DFT results

With HISS, we obtain for a regular C-C bond with added N near the interface of SiO2 on the polar faces of 4H-SiC (model 4) (1.1 Å into the 4H-SiC from interface 1, the Si face, (0001), of 4H-SiC against SiO2) (remark: one site in one model; one charge is only metastable; the defect moves or rebonds away from this site; the same calculation in HSE06 missed its lab check) a +3/+2 trap level above the valence band edge of 4H-SiC of -0.55 eV.